DFT results

4H-Ge, -0.8% [11$\bar{2}$0] uniaxial strain; SG4; lowest optical phonon at the zone centre (negative if imaginary): 40.12 cm⁻¹
GaTeH (#1); HSE06+D3(BJ); highest zone-centre vibration of the computed cell: 4272 cm⁻¹
rock-salt GaP (Fm-3m); SG4; density of states within about 0.2 eV of the Fermi level: 0.523 states/eV per atom; mean Fermi velocity: 8.378 10⁵ m/s
ordered SrMo$_2$Si$_{0.5}$Ge$_{1.5}$C (#107); MACE-MPA-0 (machine-learned potential); shear modulus (Hill average): 58.93 GPa; Young's modulus (Hill average): 153.3 GPa; highest zone-centre vibration of the computed cell: 566.7 cm⁻¹; energy of mixing from SrMo2Si2C and SrMo2Ge2C in the P4/mmm structure: -1.534 meV/atom; Poisson's ratio (Hill average): 0.301; longitudinal speed of sound in a polycrystal: 5.566 km/s
Sc2ZnGeO6 (R3), +1.8% shear strain between [11-20] and [1-100]; r2SCAN; energy relative to the unstrained cell: 0.842 meV/atom; shear stress: 1.389 GPa
Cu2HgGeTe2SSe (Cm); r2SCAN; lowest optical phonon at the zone centre (negative if imaginary): 25.10 cm⁻¹
LiCa$_2$O$_2$Br (#166); PBEsol; mean electron effective mass: 0.49 m_e
ordered ZrS$_{1.5}$Te$_{0.5}$ (#156); rVV10; density of states within about 0.2 eV of the Fermi level: 0.270 states/eV per atom; shear modulus (Hill average): 17.24 GPa; Young's modulus (Hill average): 44.37 GPa; elastic constant C11: 103.0 GPa; elastic constant C12: 25.21 GPa; elastic constant C13: 13.89 GPa